Computed values

| formula | system | functional | remark | result |
|---|---|---|---|---|
| aqueous-phase attack of the HF₂⁻ ion that cleaves the Si–N bond of Si(NH₂)₂F-NHSiH₃ (a cluster representing silicon nitride) | 6 further explicit waters, etchant at 1 mol/L, associative path | ωB97M-V/SMD//B3LYP-D4 | this method missed its lab check | electronic energy of the reactant complex relative to the separated reactants -36.2 kJ/mol; electronic energy of the first transition state relative to the separated reactants (Si-F forms) -24.7 kJ/mol; electronic energy of the first intermediate relative to the separated reactants (adduct) -109.9 kJ/mol; electronic energy of the second transition state relative to the separated reactants (2 H transfers) -45.2 kJ/mol; electronic energy of the second intermediate relative to the separated reactants (adduct) -49.8 kJ/mol; electronic energy of the third transition state relative to the separated reactants (H transfer) -39.5 kJ/mol |
| amorphous InGaZnO4 | O atom (bonded to 1 In, 1 Ga and 1 Zn; 3.72 Å from the defect) at interstitial H (charge +1; as a hydroxyl; nearest metals Ga at 2.4 Å, Ga at 2.6 Å, In at 2.7 Å, In at 2.8 Å and In at 2.8 Å) | HSE06 on r²SCAN geometries | such values missed their lab check; a learned potential made the glass | quadrupole coupling C_Q of ¹⁷O 4.78 MHz |